DFT results

r2SCAN meta-GGA predicts that a bismuth dopant on a tellurium site (Bi_Te) in Ag₃VTe₄ [P4̄3m, no. 215] (1-in-16 replacement) has a unit-cell edge length a of 6.410 Å, an average bond length at the dopant site (4 nearest neighbors) of 2.764 Å and a change in average atomic volume of 0.081 %. r2SCAN+D3(BJ) gives Nb₂W₂S₅Te₃ [Cm, no. 8] a unit-cell edge length a of 26.73 Å, a unit-cell edge length b of 3.366 Å and a lattice constant c of 5.796 Å.